Simulation summary

Within a learned potential, harmonic, on a structure that the potential relaxed and DFT didn't, WO3 in P-42_1c is found to have a MLIP-predicted lowest ω_opt(Γ) (< 0 if imaginary) of 54 1/cm, a highest Γ-point phonon frequency without LO-TO splitting (machine-learning potential) of 1083 1/cm, a lowest phonon frequency at cell-doubling wavevectors from a machine-learning potential (negative if imaginary) of 53 1/cm, a wavenumber of the largest imaginary mode from a machine-learned force field (written as negative, 0 if absent) of 0 1/cm, a maximum phonon frequency (machine-learning potential) of 1083 1/cm and an average phonon frequency from a machine-learning interatomic potential of 413 1/cm.
ScTeBr in Pmmn was studied in HSE, where its calculated Eg^dir equals 1.32 eV and its calculated Eg (with SOC) equals 1.10 eV.